C<sub>49</sub>-TiSi<sub>2</sub> in contact with GaAs (001) was studied in r2SCAN with HSE06 band edges (remark: this method failed a lab check: a barrier's change between two contacts on one III–V crystal; this method failed a lab check: a barrier's change between two nitrides or other such compounds on Si or Ge), where its electron barrier height equals 0.819 eV and its hole barrier height equals 0.407 eV.

Within r2SCAN+rVV10, a tetragonal Zr<sub>5</sub>Te<sub>4</sub> (110)/cubic SrS (100) junction is found to have a d<sub>min</sub> (film–substrate) of 2.85 Å and an interface dipole (ID) of 1.04 eV.

Within r2SCAN+rVV10, a hcp Os (10-10)/cubic Ge (100) junction (remark: this method failed a lab check: work of separation) is found to have a work of separation W<sub>sep</sub> of 3.53 J m⁻².

fluorite CaF<sub>2</sub> (111) on top of rhombohedral GeTe (11-20) was studied in r2SCAN+rVV10 with HSE06 band edges, where its ΔE<sub>v</sub> (film relative to the substrate) equals -5.50 eV and its ΔE<sub>c</sub> (film relative to the substrate) equals 3.29 eV.

Within r2SCAN+rVV10, a fcc Au (100)/cubic GaAs (100) junction, coincidence cell 3 is found to have a d<sub>min</sub> (film–substrate) of 2.57 Å and an interface dipole (ID) of -0.676 eV.

P-4m2 InGaAs2(100) [zincblende (110)] on Pbam PbZrO3(100), fit 3 was studied in r2SCAN+rVV10 with HSE06 band edges, where its ΔE<sub>v</sub> (film relative to the substrate) equals 1.17 eV and its ΔE<sub>c</sub> (film relative to the substrate) equals -1.81 eV.

Within HSE06 + SOC, the Ga<sub>0.3125</sub>Al<sub>0.6875</sub>N/Ga<sub>0.0625</sub>Al<sub>0.9375</sub>N heterojunction (substrate: Al<sub>0.5</sub>Ga<sub>0.5</sub>N(10−10)) is found to have a ΔE<sub>c</sub> (second layer relative to the first layer) of 0.355 eV, a calculated band gap E<sub>g</sub> of the first layer of 4.64 eV and a calculated band gap E<sub>g</sub> of the second layer of 5.28 eV.

the ZnTe<sub>0.6875</sub>S<sub>0.3125</sub>/ZnSe heterojunction (substrate: GaAs(001)) was studied in HSE06 + SOC, where its ΔE<sub>c</sub> (second layer relative to the first layer) equals -0.274 eV, its ΔE<sub>v</sub> (first layer relative to the second layer) equals 0.908 eV, its calculated band gap E<sub>g</sub> of the first layer equals 1.68 eV and its calculated band gap E<sub>g</sub> of the second layer equals 2.32 eV.

Within r2SCAN+rVV10, a cubic TiN (100)/hexagonal K<sub>3</sub>Sb (10-11) junction (remark: this method failed a lab check: work of separation) is found to have a work of separation W<sub>sep</sub> of 0.390 J m⁻².

Within r2SCAN+rVV10, zircon-type YPO<sub>4</sub> (100) with an Ir (001) overlayer (remark: this method failed a lab check: a work of adhesion's change between two substrates) is found to have a work of separation W<sub>sep</sub> of 1.04 J m⁻², an effective work of adhesion min(W<sub>sep</sub>, 2γ_metal) of 1.04 J m⁻² and a Young's contact angle of 135 degrees.

Within r2SCAN+rVV10, a tetragonal Ba<sub>2</sub>HfS<sub>4</sub> (001)/Ruddlesden-Popper Ba<sub>2</sub>ZrS<sub>4</sub> (001) junction is found to have a work of separation W<sub>sep</sub> of 0.999 J m⁻², a d<sub>min</sub> (film–substrate) of 3.06 Å and an interface dipole (ID) of -0.0665 eV.

trigonal SrZn<sub>2</sub>As<sub>2</sub> (0001) on top of cubic ZrO<sub>2</sub> (111) was studied in r2SCAN+rVV10 with HSE06 band edges, where its ΔE<sub>v</sub> (film relative to the substrate) equals 4.02 eV and its ΔE<sub>c</sub> (film relative to the substrate) equals 0.115 eV.

Within r2SCAN+rVV10, IrO<sub>2</sub> (110)/ML antimonene (remark: the sheet didn't stay whole) is found to have an unrelaxed work of adhesion of 2.45 J m⁻², an out-of-plane spacing between the 2D layer and the electrode of 1.49 Å, a WF of the contact of 5.98 eV and an E<sub>vac</sub>(with sheet) − E<sub>vac</sub>(without sheet) of -1.75 eV.

Fm-3m SrF2(110) on P-4m2 AlInP2(100) [zincblende (110)] was studied in r2SCAN+rVV10 with HSE06 band edges, where its ΔE<sub>v</sub> (film relative to the substrate) equals -5.92 eV and its ΔE<sub>c</sub> (film relative to the substrate) equals 0.961 eV.

HfNBr/BiOI bilayer was studied in HSE06 with r2SCAN's spin-orbit shift, where its calculated band gap E<sub>g</sub> of the bottom layer equals 2.01 eV and its calculated band gap E<sub>g</sub> of the top layer equals 2.97 eV.

Fm-3m LiI(100) on I-4 ZnIn2Se4(001), fit 2 was studied in r2SCAN+rVV10, where its work of separation W<sub>sep</sub> equals 0.531 J m⁻², its d<sub>min</sub> (film–substrate) equals 2.48 Å and its interface dipole (ID) equals -0.572 eV.

Ir<sub>3</sub>La deposited on a-ZrO<sub>2</sub> was studied in r2SCAN with HSE06 band edges (remark: a learned potential made the glass; doubtful), where its hole barrier height equals 4.07 eV.

Fm-3m Pd(100) on 4H SiC(11-20) was studied in r2SCAN+rVV10 (remark: this method failed a lab check: work of separation), where its work of separation W<sub>sep</sub> equals 3.65 J m⁻².

Within r2SCAN+rVV10 with HSE06 band edges, an orthorhombic Zr<sub>3</sub>AlN (001)/monoclinic ZrO<sub>2</sub> (110) Schottky contact (remark: this method failed a lab check: a barrier's change between two metals on one substrate) is found to have an electron barrier height of 0.720 eV and a hole barrier height of 4.48 eV.

intermetallic PrCdGa (P-62m) was studied in DFT-r2SCAN, where its bulk modulus B equals 66 GPa.

Within r2SCAN+rVV10 with HSE06 band edges, P42/mnm RuO2(110) on Fm-3m MgO(100) (remark: this method failed a lab check: a barrier's change between two metals on one substrate) is found to have an electron barrier height of 4.60 eV and a hole barrier height of 2.09 eV.

Within a dielectric-dependent hybrid + SOC, the NaSbO<sub>3</sub>/AgTaO<sub>3</sub> heterojunction (substrate: LaGaO<sub>3</sub>(001)) is found to have a ΔE<sub>v</sub> (first layer relative to the second layer) of -1.36 eV, a calculated band gap E<sub>g</sub> of the first layer of 3.39 eV and a calculated band gap E<sub>g</sub> of the second layer of 3.27 eV.

Within r2SCAN+rVV10, a trigonal MgCl<sub>2</sub> (0001)/tetragonal InGaP<sub>2</sub> (100) [zincblende (110)] junction is found to have a work of separation W<sub>sep</sub> of 0.168 J m⁻², a d<sub>min</sub> (film–substrate) of 3.43 Å and an interface dipole (ID) of -0.134 eV.

Within r2SCAN+rVV10, a perovskite NdScO<sub>3</sub> (100)/cubic CdTe (110) junction is found to have a work of separation W<sub>sep</sub> of 0.500 J m⁻², a d<sub>min</sub> (film–substrate) of 2.21 Å and an interface dipole (ID) of -0.650 eV.

a cubic KMgF<sub>3</sub> (100)/TiO<sub>2</sub> (112) [I4<sub>1</sub>/amd] junction was studied in r2SCAN+rVV10, where its work of separation W<sub>sep</sub> equals 0.659 J m⁻², its d<sub>min</sub> (film–substrate) equals 2.15 Å and its interface dipole (ID) equals 0.411 eV.

a trigonal PtSe<sub>2</sub> (0001)/hexagonal ZnS (0001)A [4H polytype] junction was studied in r2SCAN+rVV10, where its d<sub>min</sub> (film–substrate) equals 3.12 Å and its interface dipole (ID) equals 0.0864 eV.

Pm-3m HoRh(100) on Fm-3m CaO(100), fit 2 was studied in r2SCAN+rVV10, where its d<sub>min</sub> (film–substrate) equals 2.25 Å and its interface dipole (ID) equals 2.42 eV.

Within DFT-r2SCAN, TaN (P-62m) is found to have a r²SCAN adhesion energy per unit area on nickel (111) of 3.51 J m⁻².

Within r2SCAN+rVV10 with HSE06 band edges, trirutile MgSb<sub>2</sub>O<sub>6</sub> (001) on top of trirutile Bi<sub>2</sub>MgO<sub>6</sub> (100) is found to have a ΔE<sub>v</sub> (film relative to the substrate) of 0.182 eV and a ΔE<sub>c</sub> (film relative to the substrate) of 2.39 eV.

trigonal BaSb<sub>2</sub>O<sub>6</sub> (11-20) on top of rhombohedral MgB<sub>9</sub>N (0001) was studied in r2SCAN+rVV10 with HSE06 band edges, where its ΔE<sub>v</sub> (film relative to the substrate) equals -3.68 eV and its ΔE<sub>c</sub> (film relative to the substrate) equals -1.17 eV.

Within DFT-r2SCAN, zirconium oxide (Zr<sub>12</sub>O<sub>13</sub>) (C2) is found to have a crystal density of 6.87 g/cm³ and an E<sub>coh</sub> per atom of 7.19 eV atom⁻¹.

Within r2SCAN+rVV10 with HSE06 band edges, rhombohedral MgCN<sub>2</sub> (01-12) on top of rhombohedral InGaZnO<sub>4</sub> (11-20) is found to have a ΔE<sub>v</sub> (film relative to the substrate) of 0.617 eV and a ΔE<sub>c</sub> (film relative to the substrate) of 2.66 eV.